Simulation summary

Task: estimate the r2SCAN result for NbCo₂ (C2/m) (remark: doubtful: it relaxed to a cell whose proportions differ from the given one's by over 8%).
Answer: bulk modulus B 190 GPa

Task: estimate the PET-OMat-S (machine-learned potential) result for CaMg₂CdTe₃Se (Cmcm).
Answer: bulk modulus B 45 GPa

Q: What does MACE-MPA-0 (machine-learned potential) give for ordered CoGa₀.₇₅Al₀.₂₅ (R-3m)?
A: The bulk modulus B is 182 GPa.

Q: What does PBEsol give for Cd₃PbTe₄ (P-43m)?
A: The bulk modulus B is 37 GPa.